Computed values

DFT-PBEsol run on Fr2PoCl4Br2 (space group #139) finished: hole eff. mass (directional harmonic avg.) = 1.921 m_e, polycrystalline shear modulus in the Voigt-Reuss-Hill approximation = 5.83 GPa, Young's modulus (Voigt–Reuss–Hill average) = 14.79 GPa, elastic modulus C11 = 19.10 GPa, elastic modulus C12 = 5.29 GPa
mBEEF run on CaTlSbCl6 (space group P312), (11-20) surface, 3.5 Å film finished: CBM depth below vacuum = 4.42 eV
r²SCAN+rVV10 run on 6H-SiC (space group P63mc), Mo substituting for Si (site 1 of 3), 4.17% Mo finished: total magnetization of the cell = 2 μB, maximum atom-resolved spin moment = 1.084 μB
DFT-HSE06 run on (11-20)-oriented CoCu2 surface (space group #187), 6.2 Å film finished: calculated VBM–CBM gap = 0.00 eV
DFT-r2SCAN run on SrRh2B2 (space group #70), oxygen replacing boron, 1 in 12 finished: a-axis length = 6.132 Å, b-axis lattice constant = 9.471 Å, c = 10.46 Å, ⟨dNN⟩ (dopant site, 4-fold coordination) = 2.284 Å, change in average atomic volume = 0.648 %
rVV10 run on SnWMoS6 (space group #8) finished: bulk elastic modulus = 41 GPa
LAK run on MgS2C2O6F6 (space group #148), two-dimensional (2D) nanosheet, 1 layer finished: valence band maximum below the vacuum level = 8.54 eV
DFT-PBEsol run on (1 1 0)-oriented MgMnRhPt surface (space group #216), 4.3 Å film finished: surface energy γ = 1.71 J m-2
DFT-r2SCAN run on Ca2TiPt3Si4 (space group #115), neutral calcium monovacancy, 30-atom cell, from the pure elements finished: formation energy = 3.95 eV
TPSS run on MnFeB8 (space group P2/m) finished: average DOS within approximately ±0.4 eV of the Fermi level = 0.234 states/eV per atom, spin polarization near the Fermi level = -8.75 %, maximum atom-resolved spin moment = 0.551 μB
BEEF-vdW run on Rh5Sn (space group Cmmm), neutral Sn vacancy, 36-atom cell finished: average DOS within approximately ±0.4 eV of the Fermi level = 1.318 states/eV per atom
r²SCAN+SOC run on (1 1 0)-oriented V2Ir3Al surface (space group #123), 3.9 Å film finished: surface energy γ = 2.85 J m-2
DFT-HSE06 run on (11-20)-oriented Mg4CdTe5 surface (space group #160), 4.6 Å film finished: calculated VBM–CBM gap = 3.46 eV
DFT-PBEsol run on CoAg4Cu3 (space group P3m1), Pd substituting for Ag (next to 9 Ag and 3 Cu), 25% Pd finished: average DOS within approximately ±0.4 eV of the Fermi level = 0.566 states/eV per atom, spin polarization near the Fermi level = -39.82 %, total magnetization of the cell = 1.663 μB, maximum atom-resolved spin moment = 1.751 μB
SevenNet-l3i5 (machine-learned potential) run on CsFeI3 (space group #12) finished: bulk elastic modulus = 6 GPa
HSE03 run on (0 1 0)-oriented Y2Rh2Zn surface (space group #71), 5.8 Å film (remark: doubtful: it includes the strain energy of another functional's geometry) finished: surface energy γ = 1.41 J m-2